Calculated properties

BEEF-vdW against the same mixture gives PdPtSi3 in P6_3mc (compare: mixture) a reaction energy for formation from competing phases with the BEEF-vdW functional of 116 meV atom⁻¹.